{"compound": "SiC", "space_group": "No. 156", "system": "under biaxial strain of +1% in the (11-20) plane", "method": "revTPSS", "electron effective mass m* [m_0]": 0.34, "measured": "unstrained SiC (alpha, wurtzite, P63mc): electron mass = 0.6 m_e (300 K)"}
{"compound": "Mo3Ag4Cu", "space_group": "P2/m", "method": "DFT (r2SCAN)", "DOS near EF (about ±0.2 eV) [states/eV per atom]": 0.751}
{"compound": "C₄H₄I₂CdN₂", "space_group": "No. 15", "method": "r²SCAN+D3(BJ)", "lowest optical phonon frequency at Γ (imaginary shown as negative) [cm-1]": 25.08, "one-third of the trace of the high-frequency dielectric tensor": 3.720, "long-wavelength refractive index n∞ averaged over polarisation directions": 1.929}
{"compound": "yttrium silicide YSi₃", "space_group": "No. 221", "method": "DFT (PBEsol)", "compression modulus [GPa]": 93}
{"compound": "C₃₆H₃₀N₄", "space_group": "No. 2", "method": "HSE06+D3(BJ)", "remark": "doubtful: the cell isn't fully relaxed", "calculated lowest direct bandgap [eV]": 1.151}
{"compound": "zirconium tin molybdenum oxide ZrSnMoO₆", "space_group": "No. 8", "method": "DFT (r2SCAN)", "calculated density [g/cm3]": 6.542, "mean distance to the closest neighbouring atom [Å]": 2.065, "cell length a [Å]": 15.40, "b [Å]": 3.291, "unit cell dimension c [Å]": 4.164, "conventional unit cell angle β [degrees]": 104.9}
{"compound": "Ti-Ni compound Ti₂Ni₅", "space_group": "No. 166", "method": "EAM (force field)", "average volume per atom [Å3/atom]": 13.1}
{"compound": "Sc-Ru-Pd compound Sc₂RuPd", "space_group": "No. 225", "method": "DFT (PBEsol)", "compression modulus [GPa]": 145}
{"compound": "1T-TiSe₂", "space_group": "No. 164", "method": "TM", "remark": "doubtful: it includes the strain energy of another functional's geometry", "energy relative to the R-3m phase [meV/atom]": -5.25}
{"compound": "lithium hafnium chloride LiHf₂Cl₆", "space_group": "No. 162", "system": "pressurized to 0.5 GPa", "method": "hybrid DFT (HSE06)", "calculated band gap [eV]": 0.00}
{"compound": "hafnium chromium nitride HfCr₂N", "space_group": "No. 38", "method": "DFT (r2SCAN)", "remark": "doubtful", "calculated density [g/cm3]": 8.611, "mean distance to the closest neighbouring atom [Å]": 2.050}
{"compound": "Ta3W2Mo", "space_group": "Cmmm", "system": "+1% biaxial strain in the (100) plane, other dimensions held", "method": "DFT (PBEsol)", "DOS near EF (about ±0.4 eV) [states/eV per atom]": 0.770, "avg. in-plane stress (+ = tension) [GPa]": 5.328}
{"compound": "barium lead oxide BaPb₃O₄", "space_group": "No. 190", "method": "MACE-MPA-0 (machine-learned potential)", "compression modulus [GPa]": 23}
{"compound": "Pd-Co-Au-In compound PdCo₃Au₃In₅", "space_group": "No. 156", "method": "PET-OMat-S (machine-learned potential)", "average volume per atom [Å3/atom]": 19.7}
{"compound": "hafnium niobium selenide Hf₂NbSe₆", "space_group": "No. 12", "method": "r²SCAN+D3(BJ)", "remark": "doubtful: it includes the strain energy of another functional's geometry", "heat of formation [eV per atom]": -1.31}
{"compound": "CoCuP₂O₇", "space_group": "No. 5", "system": "pressurized to 4 GPa", "method": "DFT (r2SCAN)", "remark": "doubtful", "magnetization M [μB/atom]": 0.36}
{"compound": "Pd3Si4", "space_group": "R-3m", "method": "DFT (PBEsol)", "average volume per atom [Å3/atom]": 15.5}
{"compound": "C4N5Se3", "space_group": "P-1", "method": "vdW-DF2", "DOS near EF (about ±0.4 eV) [states/eV per atom]": 0.190}
{"compound": "copper silver lead telluride Cu₃AgPb₂Te₆", "space_group": "No. 1", "method": "hybrid DFT (HSE06)", "DOS near EF (about ±0.4 eV) [states/eV per atom]": 0.188}
{"compound": "TaNbAsBi", "space_group": "No. 8", "method": "PET-MAD-S 1.6 (machine-learned potential)", "compression modulus [GPa]": 134}
{"compound": "rubidium silver chromium iodide Rb₂AgCrI₆", "space_group": "No. 164", "method": "DFT (PBEsol)", "maximum atom-resolved spin moment [μB]": 2.989}
{"compound": "Hf-Pd-Fe-Ga compound HfPdFeGa", "space_group": "No. 216", "method": "optB88-vdW", "remark": "not the ground state; doubtful: it includes the strain energy of another functional's geometry", "heat of formation [eV per atom]": -0.45}
{"compound": "Cr-Al compound CrAl", "space_group": "No. 221", "method": "DFT (r2SCAN)", "remark": "not the ground state", "DOS near EF (about ±0.2 eV) [states/eV per atom]": 0.326, "Fermi-surface average of vF [10⁵ m/s]": 4.501, "electron spin polarization in an energy window around EF [%]": -57.00, "arithmetic mean of the Voigt and Reuss shear moduli [GPa]": 102.6, "E_Hill [GPa]": 242.8, "elastic modulus C11 [GPa]": 214.1}
{"compound": "NiSb₄Te₇", "space_group": "No. 164", "system": "pressurized to 8 GPa", "method": "r²SCAN+rVV10", "remark": "doubtful: the average over energy may be far from the value at the Fermi level itself, and can even change the other way", "DOS near EF (about ±0.4 eV) [states/eV per atom]": 0.425}
{"compound": "LaCu2Ga2", "space_group": "P4/nmm", "method": "DFT (r2SCAN)", "calculated density [g/cm3]": 7.353, "mean distance to the closest neighbouring atom [Å]": 2.633, "cell length a [Å]": 4.279, "unit cell dimension c [Å]": 10.00, "mean radius of the first coordination shell around the copper site [Å]": 2.485}
{"compound": "Ga3B3As4P2", "space_group": "P3m1", "method": "PET-MAD-S 1.6 (machine-learned potential)", "elastic modulus C44 [GPa]": 62.65, "Poisson's ratio (Voigt–Reuss–Hill average)": 0.206, "estimated Vickers hardness (empirical correlation) [GPa]": 10.68, "longitudinal acoustic velocity (polycrystalline average) [km/s]": 6.275, "polycrystalline transverse sound velocity [km/s]": 3.817, "Debye temperature ΘD from the average sound velocity [K]": 486.4}
{"compound": "ZrCrSb", "space_group": "Pnma", "system": "+1.6% uniaxial strain along [010]", "method": "r²SCAN+rVV10", "maximum atom-resolved spin moment [μB]": 3.410, "total energy per atom referenced to zero strain [meV/atom]": 1.825, "uniaxial stress σ (positive in tension) [GPa]": 1.889}
{"compound": "strontium copper zirconium selenide Sr₂Cu₂ZrSe₅", "space_group": "No. 12", "system": "+3% [010] uniaxial strain, lateral dimensions fixed", "method": "DFT (PBEsol)", "total energy per atom referenced to zero strain [meV/atom]": 6.912, "uniaxial stress σ (positive in tension) [GPa]": 3.297}
{"compound": "SiPb", "space_group": "No. 119", "method": "AM05", "average volume per atom [Å3/atom]": 23.5}
{"compound": "Co2Pt", "space_group": "Cmcm", "system": "-2.4% uniaxial strain along [100]", "method": "hybrid DFT (HSE06)", "magnetization M [μB/atom]": 1.50}
{"compound": "C₆F₄Br₂", "space_group": "No. 14", "system": "keeping the C₆F₄I₂ lattice", "method": "DD-r²SCANH", "calculated lowest direct bandgap [eV]": 6.506}
{"compound": "Hg₂Cd₂SeTe₃", "space_group": "No. 166", "method": "optB88-vdW", "calculated band gap [eV]": 0.00}